hafnon (HfSiO₄), nearest-neighbor Si_Hf–Si_Hf pair, lowest-energy configuration for each charge state / DFT-HSE06 (remark: the supercell may bias an open shell's anisotropy; not checked against measurements) / change in charged-state formation energy at E_F = VBM, q = +1, hydrostatic ΔV/V = -1.5%: 206 meV / change in charged-state formation energy at E_F = VBM, q = +1, hydrostatic ΔV/V = +1.5%: -250 meV / formation enthalpy change of the defect in charge state +1 with -2% equibiaxial strain in the (001) plane, Fermi energy at the valence-band edge: 48 meV / formation enthalpy change of the defect in charge state +1 with +2% equibiaxial strain in the (001) plane, Fermi energy at the valence-band edge: -370 meV / strain-induced shift in formation energy for the lowest-energy defect orientation, uniaxial stress along [100], -1% strain, q = +1, E_F = E_VBM: 25 meV / strain-induced shift in formation energy for the lowest-energy defect orientation, uniaxial stress along [100], +1% strain, q = +1, E_F = E_VBM: -83 meV